Crystal	Space group	System	Theory	Remark	Result
BaPdNiO4	Imma	La substituting for Ba, 1 in 4	r2SCAN	doubtful: the moment doesn't fit the electron count, so bands are partly filled on this k-mesh	calculated HOMO-LUMO energy gap ΔE$_{HL}$ 0.000 eV
molybdenum nickel boride (MoNiB$_{2}$)	#11	neutral $\mathrm{C_{i}}$ defect, 32-atom cell	optB88-vdW	-	average DOS within approximately ±0.4 eV of the Fermi level 0.341 states/eV per atom
(110) ordered Sr$_{0.5}$Ca$_{0.5}$Ag surface	#123	8.0 Å film	HSE06	-	calculated band gap E$_{g}$ 0.00 eV
ordered ZnS$_{0.75}$Te$_{0.25}$	#8	-	r2SCAN	-	volume 21.7 A^3/atom